Computed values

Compound  Case  Theory  Remark  Result
Cu interstitial in a-Ti42Si8N50  largest-void insertion with ionic relaxation, mean of the per-site values  PBEsol on r2SCAN geometries  the same calculation in r2SCAN missed its lab check; a learned potential made the glass; single hops understate the barrier to diffusion  energy barrier of the most facile single hop 1.07 eV; insertion energy at the transition state of the easiest hop, with respect to bulk Cu 1.54 eV
Rh interstitial in a-Ru50Ta50  largest-void insertion with ionic relaxation, mean of the per-site values  PBEsol on r2SCAN geometries  the same calculation in r2SCAN missed its lab check; a learned potential made the glass; other atoms move most in some hops; single hops understate the barrier to diffusion  energy barrier of the most facile single hop 1.03 eV
an extra Ge atom in amorphous W2N  relaxed from the largest voids, mean over sites  RPBE on r2SCAN geometries  the same calculation in r2SCAN missed its lab check; a learned potential made the glass; the glass settled further at some sites; single hops understate the barrier to diffusion  energy barrier of the most facile single hop 1.64 eV; insertion energy at the transition state of the easiest hop, with respect to bulk Ge 2.43 eV
Ir interstitial in a-Ni50Zr50  largest-void insertion with ionic relaxation, mean of the per-site values  RPBE on r2SCAN geometries  the same calculation in r2SCAN missed its lab check; a learned potential made the glass; single hops understate the barrier to diffusion  energy barrier of the most facile single hop 0.84 eV
Ag interstitial in a-TaC  largest-void insertion with ionic relaxation, mean of the per-site values  r2SCAN meta-GGA  this method missed its lab check; a learned potential made the glass; other atoms move most in some hops; the glass settled further at some sites; some hops don't start from their lowest state; single hops understate the barrier to diffusion  energy barrier of the most facile single hop 1.63 eV; insertion energy at the transition state of the easiest hop, with respect to bulk Ag 2.67 eV
Ti interstitial in a-TiSi  largest-void insertion with ionic relaxation, mean of the per-site values  PBEsol on r2SCAN geometries  the same calculation in r2SCAN missed its lab check; a learned potential made the glass; single hops understate the barrier to diffusion  energy barrier of the most facile single hop 1.33 eV; insertion energy at the transition state of the easiest hop, with respect to bulk Ti 1.13 eV
an extra Cu atom in amorphous Ru46W28N26  relaxed from the largest voids, mean over sites  RPBE on r2SCAN geometries  the same calculation in r2SCAN missed its lab check; a learned potential made the glass; the glass settled further at some sites; single hops understate the barrier to diffusion  energy barrier of the most facile single hop 1.12 eV; insertion energy at the transition state of the easiest hop, with respect to bulk Cu 1.62 eV
Al interstitial in a-Ru50Ta50  largest-void insertion with ionic relaxation, mean of the per-site values  RPBE on r2SCAN geometries  the same calculation in r2SCAN missed its lab check; a learned potential made the glass; single hops understate the barrier to diffusion  energy barrier of the most facile single hop 1.24 eV
Ag interstitial in a-TaB2  largest-void insertion with ionic relaxation, mean of the per-site values  RPBE on r2SCAN geometries  the same calculation in r2SCAN missed its lab check; a learned potential made the glass; other atoms move most in some hops; single hops understate the barrier to diffusion  energy barrier of the most facile single hop 2.10 eV; insertion energy at the transition state of the easiest hop, with respect to bulk Ag 4.90 eV
B interstitial in a-TaN  largest-void insertion with ionic relaxation, mean of the per-site values  PBEsol on r2SCAN geometries  the same calculation in r2SCAN missed its lab check; a learned potential made the glass; single hops understate the barrier to diffusion  energy barrier of the most facile single hop 1.05 eV; insertion energy at the transition state of the easiest hop, with respect to bulk B 1.33 eV
Mo interstitial in a-Ta4N5  largest-void insertion with ionic relaxation, mean of the per-site values  PBEsol on r2SCAN geometries  the same calculation in r2SCAN missed its lab check; a learned potential made the glass; the glass settled further at some sites; single hops understate the barrier to diffusion  energy barrier of the most facile single hop 1.55 eV; insertion energy at the transition state of the easiest hop, with respect to bulk Mo 2.19 eV
Au interstitial in a-Ta50Si20N30  largest-void insertion with ionic relaxation, mean of the per-site values  r2SCAN meta-GGA  this method missed its lab check; a learned potential made the glass; the glass settled further at some sites; other atoms move most in some hops; single hops understate the barrier to diffusion  energy barrier of the most facile single hop 1.97 eV; insertion energy at the transition state of the easiest hop, with respect to bulk Au 2.55 eV
Al interstitial in a-Ta50C25N25  largest-void insertion with ionic relaxation, mean of the per-site values  RPBE on r2SCAN geometries  the same calculation in r2SCAN missed its lab check; a learned potential made the glass; the glass settled further at some sites; single hops understate the barrier to diffusion  energy barrier of the most facile single hop 1.76 eV; insertion energy at the transition state of the easiest hop, with respect to bulk Al 2.04 eV
Si interstitial in a-Ti42Si8N50  largest-void insertion with ionic relaxation, mean of the per-site values  r2SCAN meta-GGA  this method missed its lab check; a learned potential made the glass; other atoms move most in some hops; the glass settled further at some sites; single hops understate the barrier to diffusion  energy barrier of the most facile single hop 1.10 eV; insertion energy at the transition state of the easiest hop, with respect to bulk Si 1.54 eV